DFT results

transition-state theory on r2SCAN+rVV10 (no better than guessing on published processes) gives the initial uptake of MoCl5 after the inhibitor pivalic acid (100 Pa; a layer with a one-molecule gap in each cell wherever it stays) on bare Mo(110) versus amorphous Si3N4 with 4.3 NH2 and 4.3 NH per nm² (under 10 Pa of precursor) (remark: this method missed its lab check on sticking probabilities; first steps on ideal surfaces, not a film's selectivity; one patch of a glass that a learned potential made; the slab has a lower form; this approach missed its lab check on selectivity; uptake on Si3N4 is rough) a log10(R_Mo(110)/R_Si3N4) for uptake at 250 °C of 1.7.